Simulation summary

We ran PBEsol on orthorhombic HfSn2GeO8 (Pmmm) and found that its min. optical phonon freq. at Γ (imag. as negative) is 71.78 cm^-1.
We ran MACE-MPA-0 (machine-learned potential) on orthorhombic MnPtNi6 (Pmm2) and found that its min. optical phonon freq. at Γ (imag. as negative) is 105.0 cm^-1.
When skutterudite IrSb3 (-2.4% strain applied along the [111] axis) is calculated with r2SCAN, the min. optical phonon freq. at Γ (imag. as negative) is 85.14 cm^-1.
When RuSi2 (Fm-3m) (on the lattice of CoSi2) is calculated with PBE, the min. optical phonon freq. at Γ (imag. as negative) is 376.2 cm^-1.
When hexagonal TaAl (P-6m2) is calculated with PBE, the min. optical phonon freq. at Γ (imag. as negative) is 168.7 cm^-1.
We ran MEAM (force field) on fluorite-type PtAl2 (Fm-3m) ((001)-plane biaxial strain: +1%) and found that its min. optical phonon freq. at Γ (imag. as negative) is 337.6 cm^-1.
We ran PET-MAD-S 1.6 (machine-learned potential) on Li4SrSe2Cl2 (P4/mmm) and found that its min. optical phonon freq. at Γ (imag. as negative) is 27.24 cm^-1.
We ran r2SCAN on tetrataenite (NiFe) (under 15 GPa pressure) and found that its min. optical phonon freq. at Γ (imag. as negative) is 237.3 cm^-1.
We ran PET-OMat-S (machine-learned potential) on trigonal CoCuAl3 (P3m1) and found that its min. optical phonon freq. at Γ (imag. as negative) is 168.0 cm^-1.
When tetragonal ordered Ta0.5Nb0.5Mo3 (P4/mmm) is calculated with PET-OMat-S (machine-learned potential), the min. optical phonon freq. at Γ (imag. as negative) is 68.19 cm^-1.
When hexagonal InGaO3 ((0001)-plane biaxial strain: -2%) is calculated with PBEsol, the min. optical phonon freq. at Γ (imag. as negative) is 80.27 cm^-1, the one-third of the trace of the high-frequency dielectric tensor is 4.442 and the static refractive index n(0) averaged over directions is 2.108.
When orthorhombic ordered HgS0.8Se0.2 (Immm) is calculated with LDA, the min. optical phonon freq. at Γ (imag. as negative) is -86.64 cm^-1.
We ran r2SCAN on rhombohedral ordered Mg0.5Zn0.5HfO3 (R3) and found that its min. optical phonon freq. at Γ (imag. as negative) is 116.2 cm^-1.
We ran CHGNet 0.3.0 (machine-learned potential) on orthorhombic Al3PAs2 (Imm2) (under 6 GPa pressure) and found that its min. optical phonon freq. at Γ (imag. as negative) is -65.72 cm^-1.
When cubic TaWMoNi (F-43m) is calculated with EAM (force field), the min. optical phonon freq. at Γ (imag. as negative) is 160.6 cm^-1.
When trigonal B2NP (P3m1) (+1% strain applied along the [0001] axis) is calculated with PET-OMat-S (machine-learned potential), the min. optical phonon freq. at Γ (imag. as negative) is 263.6 cm^-1.